First-principles data

RbScS2, film with its surfaces parallel to the (11-20) planes, around 10 Å in thickness by LDA → electron affinity (EA) 2.9 eV
La2Ag3CuAl4 [No. 115] by AM05 → electronic density of states near the Fermi level (within about 0.4 eV) 0.646 states/eV per atom
LaY2Fe9 [R-3m] by BEEF-vdW (remark: doubtful: it includes the strain energy of another functional's geometry) → enthalpy of formation 0.0 eV atom⁻¹
FrPbBi [No. 44], (0 1 0) face, 7.2 Å slab by HSE06 → average nearest-neighbour interatomic distance 3.408 angstrom, height difference between the highest and lowest nuclei in the film 6.189 angstrom, shortest interatomic distance d_min 3.023 angstrom